Simulation summary

An O atom (bonded to 4 Zn; 3.13 Å from the defect) at an O vacancy holding two H (charge 0; as two H on metals; the missing O was bonded to 1 Ga and 3 Zn; nearest metals Ga at 1.6 Å, Zn at 2.1 Å, Zn at 2.2 Å, Zn at 3.0 Å and Zn at 3.5 Å) in amorphous Ga-Zn-O with Ga:Zn = 1:5 was studied in DFT (r2SCAN) (remark: not checked against measurements; a learned potential made the glass; includes a lasting rearrangement of the glass; with the core hole its sign may differ), where its initial-state oxygen 1s core-electron binding energy minus its mean value in the film without defects equals 0.42 eV and its initial-state ΔBE(O 1s) vs. the same atom without the defect equals 0.06 eV.

A complex of sodium at the magnesium position and the hydrogen interstitial in MgO (space group Fm3̄m, No. 225) (charge -1, spin 1/2, about C3v symmetry, nucleus: Mg with 1 H at 1.86 Å and 6 O at 2.09 to 2.19 Å, 1.86 Å from the atom with the most spin, mean of 3 alike) was studied in DD-PBE0 on HSE06 geometries (remark: this charge is never the stable one; the sign means little, as η is near 1), where its ²⁵Mg NQCC equals -1.45 MHz.